With phonons alone in r2SCAN, at 300 K, we obtain for CuSSe (P213) (spin-orbit: if heavy) a phonon-limited electrical resistivity at 300 K (r2SCAN, including any spin-orbit correction) of 47.25 μΩ cm and a r2SCAN electron mean free path at 300 K, including any spin-orbit correction of 3.6 nm.